With GGA-PBE, we obtain for KNiAsO$_{4}$ (R$\bar{3}$, No. 148) a formation energy from the elements of -1.3 eV atom⁻¹.

Calculations on Fe$_{2}$W$_{2}$O$_{9}$ (I4/m, No. 87) with GGA-PBE yield a formation energy from the elements of -1.8 eV atom⁻¹.

With r²SCANh, we obtain for LaLuSe$_{3}$ (Cmcm, No. 63) a formation energy from the elements of -2.3 eV atom⁻¹.

Calculations on MgSO$_{3}$·5H$_{2}$O (P1, No. 1) (no spin) with r²SCAN+rVV10 yield a formation energy from the elements of -1.3 eV atom⁻¹.

With r²SCAN, we obtain for Mn$_{3}$Rh$_{3}$Ir$_{2}$ (Cmmm, No. 65) a formation energy from the elements of -0.3 eV atom⁻¹.

Calculations on NiAs-type VS (P63/mmc) with GGA-PBE yield a formation energy from the elements of -0.9 eV atom⁻¹. Experiment gives it a formation enthalpy of -188 kJ/mol, or -0.974 eV/atom (B8, 298 K).

With r²SCAN, we obtain for YBeScO4 (Pnma) a formation energy from the elements of -3.6 eV atom⁻¹.

Calculations on LiV$_{4}$OF$_{7}$ (P4mm, No. 99) with r²SCAN+U yield a formation energy from the elements of -2.7 eV atom⁻¹.

With GGA-PBE, we obtain for Li$_{2}$AuGa (F$\bar{4}$3m, No. 216) a formation energy from the elements of -0.5 eV atom⁻¹.

With r²SCAN, we obtain for CrTe (F$\bar{4}$3m, No. 216) a formation energy from the elements of -0.2 eV atom⁻¹.

Calculations on AgBaSeF (P4/nmm, No. 129) with r²SCAN+rVV10 yield a formation energy from the elements of -2.3 eV atom⁻¹.

Calculations on GeAs$_{4}$Se (P3m1, No. 156) with r²SCAN+rVV10 yield a formation energy from the elements of -0.1 eV atom⁻¹.